{"formula": "hexagonal Be3Na2S4", "sg": "P-6m2", "xc": "PBE+D3", "remark": "doubtful: it includes the strain energy of another functional's geometry", "heat of formation [eV atom⁻¹]": -1.01}
{"formula": "monoclinic Cd2Cl8KY", "sg": "Cm", "xc": "DFT (PBE)", "remark": "doubtful: it includes the strain energy of another functional's geometry", "heat of formation [eV atom⁻¹]": -1.58}
{"formula": "trigonal AlGaN3Y", "sg": "P3m1", "xc": "DFT-LDA", "remark": "doubtful: it includes the strain energy of another functional's geometry", "heat of formation [eV atom⁻¹]": -1.42}
{"formula": "tetragonal lithium indium telluride", "sg": "I4/mcm", "xc": "DFT (PBEsol)", "remark": "doubtful: it includes the strain energy of another functional's geometry", "heat of formation [eV atom⁻¹]": -0.47}
{"formula": "orthorhombic CNb2Te", "sg": "Imm2", "xc": "DFT (PBEsol)", "heat of formation [eV atom⁻¹]": -0.06}
{"formula": "monoclinic HfIrSi4Ti2", "sg": "Pm", "xc": "DFT (PBEsol)", "remark": "doubtful: it includes the strain energy of another functional's geometry", "heat of formation [eV atom⁻¹]": -0.68}
{"formula": "orthorhombic NbNi11Pr", "sg": "Imm2", "xc": "DFT (PBE)", "heat of formation [eV atom⁻¹]": -0.17}
{"formula": "monoclinic CoIr7Sc4", "sg": "C2/m", "xc": "DFT (r2SCAN)", "remark": "doubtful: it includes the strain energy of another functional's geometry", "heat of formation [eV atom⁻¹]": -0.76}
{"formula": "orthorhombic Cs4Si3Te3", "sg": "Fmm2", "xc": "DFT (PBEsol)", "heat of formation [eV atom⁻¹]": -0.36}
{"formula": "trigonal C4Ge4PbSi7", "sg": "P3m1", "xc": "PET-OMat-S (machine-learned potential)", "remark": "doubtful: it includes the strain energy of another functional's geometry", "heat of formation [eV atom⁻¹]": 0.21}
{"formula": "tetragonal Cd2SeTe", "sg": "P-4m2", "xc": "DFT-LDA", "heat of formation [eV atom⁻¹]": -0.43}
{"formula": "monoclinic MoO6Te", "sg": "Pm", "xc": "DFT (r2SCAN)", "remark": "doubtful: it includes the strain energy of another functional's geometry", "heat of formation [eV atom⁻¹]": -1.27}
{"formula": "hexagonal BrPW", "sg": "P-6m2", "xc": "PBE+D3(BJ)", "heat of formation [eV atom⁻¹]": 0.11}
{"formula": "tetragonal Ge4Sn", "sg": "I-4m2", "xc": "revTPSS", "heat of formation [eV atom⁻¹]": 0.03}
{"formula": "tetragonal Al2IrNiRu", "sg": "I4mm", "xc": "DFT (PBE)", "heat of formation [eV atom⁻¹]": -0.24}
{"formula": "monoclinic GePdPtSi", "sg": "Pm", "xc": "AM05", "remark": "doubtful: it includes the strain energy of another functional's geometry", "heat of formation [eV atom⁻¹]": -0.59}
{"formula": "hexagonal C2Nb3", "sg": "P63/mmc", "xc": "DFT (PBEsol)", "heat of formation [eV atom⁻¹]": -0.42}
{"formula": "trigonal BN2Sc", "sg": "P3m1", "xc": "PET-OMat-S (machine-learned potential)", "heat of formation [eV atom⁻¹]": -0.72}
{"formula": "tetragonal AlLuN4Sc2", "sg": "I-4m2", "xc": "PET-MAD-S 1.6 (machine-learned potential)", "heat of formation [eV atom⁻¹]": -1.87}
{"formula": "orthorhombic O4SiSn", "sg": "Imm2", "xc": "DFT (r2SCAN)", "remark": "doubtful", "heat of formation [eV atom⁻¹]": -2.20}
{"formula": "L12 Ni3Pd", "sg": "Pm-3m", "xc": "r²SCAN+rVV10", "remark": "doubtful: it includes the strain energy of another functional's geometry", "heat of formation [eV atom⁻¹]": 0.03}
{"formula": "trigonal Ge2Si3Sn", "sg": "P3m1", "xc": "MACE-MPA-0 (machine-learned potential)", "heat of formation [eV atom⁻¹]": 0.07}
{"formula": "monoclinic Cd4SSe2Te", "sg": "Pm", "xc": "DFT (r2SCAN)", "heat of formation [eV atom⁻¹]": -0.69}
{"formula": "orthorhombic Mg2Se3Sn", "sg": "Immm", "xc": "DFT (PBEsol)", "heat of formation [eV atom⁻¹]": -0.94}